Computed values

tetragonal Ir$_{8}$Cu in I4/mmm, (100)-oriented surface, 12.1 Å thick film
functional: HSE06 hybrid DFT
work function Φ: 4.69 eV